{"compound": "TaNbVO6", "space_group": "Cm", "system": "spins parallel", "method": "SOGGA", "cell volume per atom [A^3/atom]": 12}
{"compound": "orthorhombic PbSnMgTe3", "space_group": "Imm2", "system": "+1% biaxial strain in the (100) plane", "method": "DFT-PBEsol", "cell volume per atom [A^3/atom]": 31}
{"compound": "Zr2Cu2GeSiSb2", "space_group": "P-4m2", "method": "DFT-r2SCAN", "formation energy [eV/atom]": -0.4}
{"compound": "monoclinic CdSn2O2I2", "space_group": "C2/m", "method": "DFT (LDA)", "CBM effective mass [m₀]": 0.31}
{"compound": "monoclinic CoNb2Si2", "space_group": "C2/m", "method": "PET-OMat-S (machine-learned potential)", "cell volume per atom [A^3/atom]": 14}
{"compound": "MoPt3", "space_group": "Pm-3m", "system": "+0.75% biaxial strain in the (001) plane", "method": "AM05", "net magnetization [Bohr magnetons per atom]": 0.4}
{"compound": "orthorhombic ScAl2GaN4", "space_group": "Cmmm", "method": "DFT-HSE06", "computed band gap Eg [eV]": 3.5}
{"compound": "orthorhombic AgCuHgGeSe4", "space_group": "Ama2", "method": "DFT-PBEsol", "density of states within about 0.4 eV of the Fermi energy [states/eV per atom]": 0.392}
{"compound": "tetragonal PuIr2Si2", "space_group": "P4/nmm", "method": "DFT-HSE06", "remark": "not the ground state", "net magnetization [Bohr magnetons per atom]": 1.0}
{"compound": "ZrNi2As2", "space_group": "I4/mmm", "method": "DFT-PBEsol", "remark": "without LO-TO splitting", "highest-frequency Γ mode without LO–TO splitting [1/cm]": 283}
{"compound": "cubic SrMgYTaO6", "space_group": "F-43m", "method": "DFT-r2SCAN", "formation energy [eV/atom]": -3.3}
{"compound": "carbon dioxide phase III", "system": "at 2 GPa", "method": "rev-vdW-DF2", "harmonic average of the effective mass of holes over crystal directions [m₀]": 2.490}
{"compound": "GaAl3As4", "space_group": "P-43m", "method": "HSE06@PBE", "computed smallest direct gap [eV]": 2.005, "lab value": "Ga0.25Al0.75As (alloy, F-43m): smallest direct gap 2.42 eV (300 K, Schottky barrier photoresponse)"}
{"compound": "tetragonal Rb3RhO4", "space_group": "I4/mmm", "system": "-2% uniaxial strain along [100]", "method": "DFT-r2SCAN", "cell volume per atom [A^3/atom]": 19}
{"compound": "tetragonal Ru3Ag2NiAl2", "space_group": "P4/mmm", "method": "PBEsol+DMFT", "computed band gap Eg [eV]": 0.0}
{"compound": "Li2WF6", "space_group": "P312", "method": "DFT-r2SCAN", "density of states within about 0.2 eV of the Fermi energy [states/eV per atom]": 1.409}
{"compound": "tetragonal NbCo4Al3", "space_group": "I4/mmm", "method": "DFT-r2SCAN", "cell length a [Å]": 4.103, "unit cell dimension c [Å]": 11.61, "density [g/cm^3]": 6.964, "mean nearest-neighbour (NN) spacing [Å]": 2.493, "shortest bond length from Nb to its first coordination sphere [Å]": 2.528, "maximum first-shell bond length around niobium [Å]": 2.528}
{"compound": "cubic Zr4Co5Ag3Sn4", "space_group": "P-43m", "method": "DFT-r2SCAN", "remark": "doubtful", "net magnetization [Bohr magnetons per atom]": 0.3}
{"compound": "tetragonal GeSb2S4", "space_group": "I-4m2", "method": "MACE-MPA-0 (machine-learned potential)", "formation energy [eV/atom]": -0.1}
{"compound": "CaSnO3", "space_group": "P4/mbm", "method": "DFT-HSE06", "computed band gap Eg [eV]": 3.8, "lab value": "CaSnO3 (orthorhombic perovskite): band gap 4.4 eV"}
{"compound": "rhombohedral Cd5Pb2S6Se", "space_group": "R3m", "method": "DFT-r2SCAN", "computed smallest direct gap [eV]": 1.503}
{"compound": "orthorhombic cadmium tin diarsenide", "space_group": "Ama2", "system": "+0.75% biaxial strain in the (001) plane", "method": "DFT-HSE06", "density of states within about 0.4 eV of the Fermi energy [states/eV per atom]": 0.060}
{"compound": "monoclinic C8H4N2S2", "space_group": "P2_1/c", "system": "at 6 GPa", "method": "HSE06+D3", "computed band gap Eg [eV]": 3.4}
{"compound": "cubic NbInF3", "space_group": "Pm-3m", "method": "rev-vdW-DF2", "remark": "doubtful: it includes the strain energy of another functional's geometry", "formation energy [eV/atom]": -1.7}